Computed values

[r2SCAN+U] farringtonite-type cobalt phosphate: net spin moment = 0.00 μB/atom
[HSEsol] cubic Zn3BeTe4 in P-43m: net spin moment = 0.00 μB/atom
[r2SCAN] rhombohedral Cd2In2O5 in R3m: net spin moment = 0.00 μB/atom
[r2SCAN] L21 Cu2ZrIn: net spin moment = 0.00 μB/atom
[r2SCAN+U] triclinic Y3CuO6 in P-1: net spin moment = 0.00 μB/atom
[r2SCAN+U] rutile GeO2 in P42/mnm: net spin moment = 0.00 μB/atom
[rev-vdW-DF2] rhombohedral Na5Sn2 in R-3m: net spin moment = 0.00 μB/atom
[r2SCAN] orthorhombic LiRuO2 in Pnnm: net spin moment = 0.04 μB/atom
[r2SCAN] hexagonal WCo3 in P-6m2: net spin moment = 0.00 μB/atom
[r2SCAN] monoclinic KScSi2O6 in C2/c: net spin moment = 0.00 μB/atom
[r2SCAN] hexagonal Ta4Al3 in P6/mmm: net spin moment = 0.00 μB/atom
[r2SCAN] orthorhombic Lu3Cu4Si4 in Immm: net spin moment = 0.00 μB/atom
[r2SCAN] tetragonal ordered CuIn0.5Al0.5Te2 in I-4: net spin moment = 0.00 μB/atom
[r2SCAN] GdRhIn2 in Cmcm: net spin moment = 1.86 μB/atom
[r2SCAN] orthorhombic ZnAlPS in Pmn21: net spin moment = 0.00 μB/atom
[r2SCAN] emplectite BiCuS2: net spin moment = 0.00 μB/atom
[r2SCAN] monoclinic In6S7 (hexaindium heptasulfide) in P21/m: net spin moment = 0.00 μB/atom
[r2SCAN] monoclinic MnMo2S4 in C2/m: net spin moment = 0.00 μB/atom
[r2SCANh] tetragonal ordered PbZr0.5Ti0.5O3 in I4mm: net spin moment = 0.00 μB/atom
[r2SCAN] tetragonal In2SiO5 in I41/amd: net spin moment = 0.00 μB/atom
[r2SCAN] laurionite-type lead hydroxyiodide: net spin moment = 0.00 μB/atom
[r2SCAN] tetragonal NbMnPd6 in P4/mmm: net spin moment = 0.00 μB/atom
[r2SCAN] triclinic CaAs3 in P-1: net spin moment = 0.00 μB/atom
[r2SCAN] CoPt4 in I4/mmm: net spin moment = 0.67 μB/atom